DFT results

- Br2 Ga3 Sb1 Se2 in Imm2, No. 44: HSE06+D3 net magnetic moment μ 0.00 Bohr magnetons per atom
- Au1 Ir1 Sc2 in Fm-3m, No. 225: anisotropic Eliashberg theory in PBEsol Tc obtained by solving the anisotropic Eliashberg equations 0.3 K
- VO(PO4) in P4/n: r²SCAN density 3.37 g cm⁻³, E_hull (compound itself excluded from the hull) -74 meV atom⁻¹, atomisation energy per atom 5.61 eV/atom
- Bi1 Cu2 In6 Tl1 in P4mm, No. 99: r²SCAN E_f -0.02 eV/atom